DFT results

| Crystal | Symmetry | Functional | Result |
|---|---|---|---|
| Sc2W2AlC2N | P63/mmc, no. 194 | r²SCAN | mass density 8.77 g cm⁻³; energy relative to competing phases 35 meV atom⁻¹; cohesive energy (E_coh) 6.75 eV atom⁻¹; DOS(EF) 0.33 per eV per atom |
| tetragonal NiZn | - | r²SCAN | phonon-limited electrical resistivity at 300 K in the lowest-resistivity direction 2.55 μΩ·cm; ratio of the resistivity along the least conductive direction to that along the most conductive 1.95; ρph(77 K) from Ziman's formula with r2SCAN 0.59 μΩ·cm; temperature coefficient of resistivity (TCR) due to electron-phonon scattering at 300 K, calculated with r2SCAN 0.361 % per K; Drude mean free time of electrons at 300 K from the r2SCAN functional 31.0 fs; r2SCAN plasma frequency 6.47 eV |
| Zr2N2IBr | Pmm2, no. 25 | r²SCAN+D4 | mass density 4.97 g cm⁻³; energy relative to competing phases 20 meV atom⁻¹ |
| Tl3AsO4 | P63, no. 173 | r²SCAN+rVV10 | static dielectric constant ε0 13.5 |
| ScTeI | F-43m, no. 216 | G0W0 with spin-orbit coupling | theoretical band gap 2.08 eV |
| Pb2I3Br | P21/m, no. 11 | r²SCAN+rVV10 | magnetic moment 0.00 μB per atom |
| ScGeS3 | P-31m, no. 162 | r²SCAN+rVV10 | magnetic moment 0.00 μB per atom |
| LiTaB4 | P6/mmm | r²SCAN | frequency of the softest optical mode at the Brillouin-zone center 249 cm^-1; maximum zone-center phonon frequency without the nonanalytic correction 895 cm^-1 |